First-principles data

When SrPt₃Rh₄O₁₂ [Im-3] is calculated with r²SCAN, the avg. Bader charge (Sr) is 1.64 e, the avg. Bader charge (Pt) is 1.27 e, the avg. Bader charge (Rh) is 1.47 e and the avg. Bader charge (O) is -0.95 e.